DFT results

Crystal	System	Method	Remark	Result
amorphous MoO3 with an OH density of 4.1 nm⁻², as a model of native Mo oxide	reaction O-[C4H12NSi]* + HfCl4 → O-HfCl3* + [C4H12NSi]Cl at a full inhibitor layer of bis(dimethylamino)dimethylsilane (bound by SiMe2(NMe2)2 + H* → SiC4H12N* + C2H7N; 2.0 per nm²), 1.46 nm² cell, gas at 10 Pa	transition-state theory on rev-vdW-DF2//r²SCAN+rVV10	not checked against measurements; an unconfirmed saddle; one patch of a glass that a learned potential made; with estimated vibrations	log10 of the net rate per site in s⁻¹, ignoring competing reactions (150 °C) -2.9; log10 of the net rate per site in s⁻¹, ignoring competing reactions (250 °C) -2.5; log10 of the net rate per site in s⁻¹, ignoring competing reactions (350 °C) -2.2
amorphous HfO2 with 6.7 OH per 100 Å² of surface	reaction O-H* + HfCpCl3 → O-HfCl3* + CpH (HfCpCl3 = trichloro(cyclopentadienyl)hafnium) at a full inhibitor layer of aniline (bound by aniline + OH* → C6H6N* + H2O; 4.2 per nm²), 1.19 nm² cell, gas at 10 Pa	transition-state theory on optB88-vdW//r²SCAN+rVV10	not checked against measurements; a surface atom is drawn up, over an unknown barrier; from a constrained structure, not a true saddle; one patch of a glass that a learned potential made; the final products' energy is unknown; the inhibitors move aside, over an unknown barrier; with estimated vibrations	log10 of the net rate per site in s⁻¹, ignoring competing reactions (150 °C) -36.0; log10 of the net rate per site in s⁻¹, ignoring competing reactions (250 °C) -29.5; log10 of the net rate per site in s⁻¹, ignoring competing reactions (350 °C) -25.1
TiN(100) (clean surface)	reaction MoCl5 → MoCl4* + Cl* at a full inhibitor layer of acetone (bound by acetone → C3H5O* + ½ H2; 3.4 per nm²), 1.78 nm² cell, gas at 10 Pa	transition-state theory on r²SCAN+rVV10	not checked against measurements; from a constrained structure, not a true saddle; with estimated vibrations	log10 of the net rate per site in s⁻¹, ignoring competing reactions (250 °C) 4.1; log10 of the net rate per site in s⁻¹, ignoring competing reactions (400 °C) 4.1; log10 of the net rate per site in s⁻¹, ignoring competing reactions (550 °C) 3.9
Mo(110), with half a layer of O in threefold hollows (2×1)	reaction [C4H9S]* + MoCl5 → Cl* + [C4H9S]MoCl4 at a full inhibitor layer of butanethiol (bound by BuSH → C4H9S* + ½ H2; 5.0 per nm²), 1.82 nm² cell, gas at 10 Pa	transition-state theory on optB88-vdW//r²SCAN+rVV10	not checked against measurements; an unconfirmed saddle; each molecule is taken to wait as the bound ion; the adsorbed precursor is ionized, so this holds only at about one per cell; the separated products may be too high; with estimated vibrations	log10 of the net rate per site in s⁻¹, ignoring competing reactions (250 °C) -4.0; log10 of the net rate per site in s⁻¹, ignoring competing reactions (400 °C) -2.5; log10 of the net rate per site in s⁻¹, ignoring competing reactions (550 °C) -2.1
clean tungsten (110) surface	reaction [C2H6N]* + HfI4 → I* + [C2H6N]HfI3 at a full inhibitor layer of bis(dimethylamino)dimethylsilane (bound by SiMe2(NMe2)2 → SiC4H12N* + C2H6N*; 1.3 per nm²), 1.48 nm² cell, gas at 10 Pa	transition-state theory on optB88-vdW//r²SCAN+rVV10	not checked against measurements; an unconfirmed saddle; with estimated vibrations	log10 of the net rate per site in s⁻¹, ignoring competing reactions (250 °C) -3.7; log10 of the net rate per site in s⁻¹, ignoring competing reactions (350 °C) -3.4
clean copper (111) surface	reaction HfCp(NMe2)3 → Hf(C5H5)(NMe2)2* + NMe2* (HfCp(NMe2)3 = (cyclopentadienyl)tris(dimethylamido)hafnium) at a full inhibitor layer of butyltrihydroxysilane (bound by Si(nBu)(OH)3 → SiC4H11O3* + ½ H2; 5.4 per nm²), 1.48 nm² cell, gas at 10 Pa	transition-state theory on rev-vdW-DF2//r²SCAN+rVV10	not checked against measurements; a surface atom is drawn up, over an unknown barrier; from a constrained structure, not a true saddle; its electronic state is in doubt; the final products' energy is unknown; the reference layer relaxed to a lower form; with estimated vibrations	log10 of the net rate per site in s⁻¹, ignoring competing reactions (150 °C) -41.3; log10 of the net rate per site in s⁻¹, ignoring competing reactions (250 °C) -34.5; log10 of the net rate per site in s⁻¹, ignoring competing reactions (350 °C) -29.8
clean iridium (111) surface	reaction C4H9S* → C4H9* + S* at a full inhibitor layer of butanethiol (bound by BuSH → C4H9S* + ½ H2; 5.7 per nm²), 1.59 nm² cell	transition-state theory on r²SCAN+rVV10	this method missed its lab check on layers' densities and losses; the loss may only thin the layer; the product can fall back, so it assumes a further step that takes 1 s; the products may lie far above their lowest places; with estimated vibrations	log10 of the net rate per site in s⁻¹, ignoring competing reactions (150 °C) -0.8; log10 of the net rate per site in s⁻¹, ignoring competing reactions (250 °C) -0.7; log10 of the net rate per site in s⁻¹, ignoring competing reactions (350 °C) -0.6; log10 of the net rate per site in s⁻¹, ignoring competing reactions (450 °C) -0.6
amorphous SiO2 with 4.1 OH per 100 Å² of surface	reaction O-H* + Ru(tmm)(CO)3 → O-Ru(CO)3(tmm·H)* (Ru(tmm)(CO)3 = tricarbonyl(trimethylenemethane)ruthenium) at a full inhibitor layer of octylphosphonic acid (bound by OctPO3H2 + OH* → PC8H18O3* + H2O; 4.1 per nm²), less one molecule per cell,, 1.45 nm² cell, gas at 10 Pa	transition-state theory on r²SCAN+rVV10	not checked against measurements; an unconfirmed saddle; one patch of a glass that a learned potential made; the product can fall back, so it assumes a further step that takes 1 s; the reference layer relaxed to a lower form; the slab has a lower form; with estimated vibrations	log10 of the net rate per site in s⁻¹, ignoring competing reactions (150 °C) -25.3; log10 of the net rate per site in s⁻¹, ignoring competing reactions (250 °C) -23.2; log10 of the net rate per site in s⁻¹, ignoring competing reactions (350 °C) -21.8